Computed values

formula; system; theory; remark; result
monoclinic HfO2(001)/amorphous SiO2 stack; "Hf atom (bonded to 6 O at 2.04 to 2.29 Å; 2.2 Å from the defect's centre; 1.4 Å into the monoclinic HfO2 from the interface) at an O vacancy (charge +1; spin moment 1 μB; 1.5 Å into the monoclinic HfO2 from the interface) in a stack"; PBEsol ΔSCF on HSE06 geometries; "atoms' shifts narrowly missed their lab check; one small model of the interface; the frozen core made Hf's shifts 21% too large in test molecules"; "frozen-orbital (initial-state) contribution to the Hf 4f BE shift relative to the mean line of the defect-free monoclinic HfO2 interior 1.17 eV; final-state contribution to the Hf 4f core-level shift relative to the average line inside defect-free monoclinic HfO2 -0.34 eV"
freestanding ZrO2 membrane with (100) faces and 6 cation layers, derived from the antipolar orthorhombic Pbca polymorph; indexed with a = 10.1 Å, b = 5.3 Å, c = 5.1 Å, coverage of 2 NH3 per 27 Å² on each surface; one-shot HSE06 on r2SCAN+rVV10 orbitals and geometries; "this method missed its lab check; sensitive to the arrangement of H; the k-mesh can miss a band edge"; IP (bulk VBM, average of both sides) 5.41 eV